Q: What does AMSET (on r2SCAN's bands) give for monoclinic GaAlSe₃ (Cm, no. 8) (wavelength: 470, thickness: 400, diameter: 20, bias: 0.8, gap: HSE06, bands: semilocal)?
A: The electron drift mobility in the photodiode is 156.8 cm²/(V s) and the hole drift mobility in the photodiode is 20.9 cm²/(V s).